Computed values

compound	space group	system	functional	remark	calculated E_gap [eV]
Zn3Ga7Ge3N13	P63, no. 173	-	HSE06	-	2.7
ScZrN2	I41/amd, no. 141	-	r²SCAN	-	0.0
CaIn2P2	R-3m, no. 166	-	HSE06+D3	-	1.2
YAl3Te6	P-31c, no. 163	-	G0W0 with spin-orbit coupling	-	2.8
Cu2SnSb2	P63/mmc	-	r²SCAN	-	0.0
GdGe26Si26N	R3m, no. 160	-	HSE06	-	0.0
BaAgCuTe2	P4/nmm, no. 129	-	HSE06+D3	-	0.9
NdSb5O12	R-3m, no. 166	-	HSE06	4f levels left out	4.7
HfPt2Zn	Pmmn	-	r²SCAN	-	0.0
OsC2O2I2	Pbca, no. 61	-	r²SCAN	-	2.5
PbSn6GeTe8	Fm-3m	-	HSE06	without spin-orbit coupling	0.1
monoclinic ScOF	-	start: r²SCAN	GW (G0W0@r2SCAN)	-	7.5
CsAg2PaTe4	C2/m, no. 12	-	HSE06	-	1.3
KBa15NpW7O40	Cm, no. 8	-	HSE06	-	3.0
Cd4Ta3SbO14	R-3m, no. 166	-	HSE06	-	3.6
monticellite (CaMgSiO4)	-	-	PBE0	-	7.3